DFT results

DFT-PBEsol run on Pb₄SnSe₅ (I4/mmm, #139), -1.5% biaxial strain in the (001) plane finished: E_strained − E_unstrained = 6.150 meV/atom, ⟨σ∥⟩ (tension positive) = -2.398 GPa
ADP (force field) run on hcp copper (P6₃/mmc, #194), +2.4% biaxial strain in the (11-20) plane, other dimensions held finished: E_strained − E_unstrained = 11.78 meV/atom, ⟨σ∥⟩ (tension positive) = 6.338 GPa
SevenNet-0 (machine-learned potential) run on ordered V₃Sn₀.₅Ge₀.₅ (Pm3̄, #200), +3% biaxial strain in the (001) plane finished: E_strained − E_unstrained = 14.54 meV/atom, ⟨σ∥⟩ (tension positive) = 5.686 GPa
PET-OMat-S+D3(BJ) (machine-learned potential) run on B1 magnesium monoxide, +4.5% biaxial strain in the (111) plane finished: E_strained − E_unstrained = 42.29 meV/atom, ⟨σ∥⟩ (tension positive) = 15.05 GPa
DFT (LDA) run on trigonal tellurium, -2% uniaxial strain along [11-20] finished: E_strained − E_unstrained = 1.762 meV/atom, uniaxial stress (tension positive) = -0.802 GPa
DFT-PBEsol run on Pb₂HfNbO₆ (P4/mmm, #123), -0.75% biaxial strain in the (001) plane (remark: doubtful) finished: E_strained − E_unstrained = 1.966 meV/atom
PET-OMat-S (machine-learned potential) run on Ga2AlN3 (Imm2), +2% uniaxial strain along [010], other dimensions held finished: E_strained − E_unstrained = 4.988 meV/atom, uniaxial stress (tension positive) = 6.836 GPa
Stillinger-Weber (force field) run on ordered Cd₀.₅Hg₀.₅Se₀.₅Te₀.₅ (Pmm2, #25), +5.4% shear strain between [001] and [010] finished: E_strained − E_unstrained = 6.726 meV/atom, tangential stress = 1.294 GPa
DFT-PBE run on CdAl₂GeO₆ (R3, #146), +0.75% shear strain between [1-100] and [11-20] finished: E_strained − E_unstrained = 0.173 meV/atom, tangential stress = 0.738 GPa
PET-OMat-S (machine-learned potential) run on Ti₃TaNb₂C₆ (P2/m, #10), +1.5% shear strain between [100] and [001] finished: E_strained − E_unstrained = 1.468 meV/atom, tangential stress = 2.880 GPa
WC run on LaH2F (P6/mmm), -0.8% uniaxial strain along [11-20] finished: E_strained − E_unstrained = 0.439 meV/atom, uniaxial stress (tension positive) = -0.789 GPa
MACE-MPA-0 (machine-learned potential) run on MnSbO₃ (R3m, #160), -1% biaxial strain in the (0001) plane finished: E_strained − E_unstrained = 1.694 meV/atom, ⟨σ∥⟩ (tension positive) = -2.102 GPa
DFT-PBE run on lanthanum aluminium oxide (I4/mcm, #140), +2% uniaxial strain along [001] finished: E_strained − E_unstrained = 3.180 meV/atom, uniaxial stress (tension positive) = 4.522 GPa
PBE+D3(BJ) run on TaVO₅ (P2₁/m, #11), +3.6% biaxial strain in the (001) plane finished: E_strained − E_unstrained = 23.02 meV/atom, ⟨σ∥⟩ (tension positive) = 8.037 GPa
DFT-PBEsol run on W3MoO12 (P4/mmm), -2% uniaxial strain along [100] finished: E_strained − E_unstrained = 11.82 meV/atom, uniaxial stress (tension positive) = -13.80 GPa
PET-OMat-S (machine-learned potential) run on Ba₂TiTaO₆ (P4/mmm, #123), +2.4% uniaxial strain along [001], other dimensions held finished: E_strained − E_unstrained = 5.525 meV/atom, uniaxial stress (tension positive) = 5.107 GPa
Stillinger-Weber (force field) run on ordered W₀.₅Mo₀.₅S₂, free-standing 2D crystal, +1.5% uniaxial strain in its plane, at right angles to a shortest lattice vector finished: E_strained − E_unstrained = 2.145 meV/atom, in-plane uniaxial stress (+ tensile, − compressive) = 1.611 N/m
DFT-PBE run on Ba₂Sb₂O₅ (P2₁/c, #14), +2% biaxial strain in the (001) plane finished: E_strained − E_unstrained = 5.168 meV/atom, ⟨σ∥⟩ (tension positive) = 2.309 GPa
GFN1-xTB (tight binding) run on rock-salt AgCl (Fm-3m), -1.6% uniaxial strain along [001] finished: E_strained − E_unstrained = 1.449 meV/atom, uniaxial stress (tension positive) = -1.364 GPa
r2SCAN+rVV10 run on CdI2-type hafnium(IV) selenide, +1.5% biaxial strain in the (0001) plane, other dimensions held finished: E_strained − E_unstrained = 5.050 meV/atom, ⟨σ∥⟩ (tension positive) = 2.151 GPa
MEAM (force field) run on Fe₂CoNi (P4mm, #99), +4.5% uniaxial strain along [110] finished: E_strained − E_unstrained = 10.67 meV/atom, uniaxial stress (tension positive) = 7.021 GPa
PET-OMAD-S (machine-learned potential) run on NaZnP (P4/nmm), -3% uniaxial strain along [001] finished: E_strained − E_unstrained = 3.640 meV/atom, uniaxial stress (tension positive) = -2.180 GPa
DFT-PBE run on In₂GaPAs₂ (P3m1, #156), +1% uniaxial strain along [0001] finished: E_strained − E_unstrained = 0.885 meV/atom, uniaxial stress (tension positive) = 0.998 GPa
MEAM (force field) run on Li₇Mg (P6̄m2, #187), +1.6% biaxial strain in the (0001) plane finished: E_strained − E_unstrained = 1.017 meV/atom, ⟨σ∥⟩ (tension positive) = 0.489 GPa
PBE+D3(BJ) run on GaNbS₄ (P2/m, #10), -1.5% biaxial strain in the (100) plane, other dimensions held finished: E_strained − E_unstrained = 5.243 meV/atom, ⟨σ∥⟩ (tension positive) = -2.615 GPa
GFN1-xTB (tight binding) run on ordered Sn₀.₅Ge₀.₂₅Si₀.₂₅ (R3m, #160), -3% uniaxial strain along [0001] finished: E_strained − E_unstrained = 6.013 meV/atom, uniaxial stress (tension positive) = -2.176 GPa
DFT (LDA) run on TiSi2O6 (C222), +3% biaxial strain in the (001) plane, other dimensions held finished: E_strained − E_unstrained = 19.19 meV/atom, ⟨σ∥⟩ (tension positive) = 6.504 GPa
DFT-PBEsol run on ordered Sn₀.₃Ge₀.₄Si₀.₃ (Cm, #8), +1% biaxial strain in the (11-20) plane finished: E_strained − E_unstrained = 1.953 meV/atom, ⟨σ∥⟩ (tension positive) = 1.242 GPa
PET-MAD-S 1.6+D3(BJ) (machine-learned potential) run on ordered BiSbSe₁.₅Te₁.₅ (Cm, #8), +1.5% biaxial strain in the (001) plane finished: E_strained − E_unstrained = 1.901 meV/atom, ⟨σ∥⟩ (tension positive) = 0.646 GPa
r2SCAN+D3(BJ) run on elemental selenium (P3₁21, #152), +2% uniaxial strain along [11-20] finished: E_strained − E_unstrained = 0.176 meV/atom, uniaxial stress (tension positive) = 0.189 GPa
PET-OMat-S (machine-learned potential) run on In₂Al₄NP₅ (Cm, #8), +1.5% uniaxial strain along [100] finished: E_strained − E_unstrained = 1.593 meV/atom, uniaxial stress (tension positive) = 1.685 GPa
DFT-PBEsol run on SnSiC2 (P63mc), -1.6% biaxial strain in the (0001) plane finished: E_strained − E_unstrained = 8.955 meV/atom, ⟨σ∥⟩ (tension positive) = -7.012 GPa